{"compound": "Ir in place of one Si atom 0.6 Å below the Si-terminated hexagonal MoSi2(10-11) surface", "method": "rev-vdW-DF2", "perpendicular height of iridium measured from the outermost atoms of the clean surface [Å]": -0.42, "Ir off-centering distance [Å]": 0.19, "shortest Ir–Si distance [Å]": 2.41, "shortest Ir–Mo distance [Å]": 2.71, "Bader net atomic charge Q(Ir) [e]": -0.90, "largest shift in a host atom's position [Å]": 0.18}
{"compound": "Ir in place of one Si atom in the top plane of the Si-terminated Mo3Si(110) surface", "method": "rev-vdW-DF2", "perpendicular height of iridium measured from the outermost atoms of the clean surface [Å]": 0.16, "Ir off-centering distance [Å]": 0.18, "shortest Ir–Mo distance [Å]": 2.61, "Bader net atomic charge Q(Ir) [e]": -0.86, "largest shift in a host atom's position [Å]": 0.08}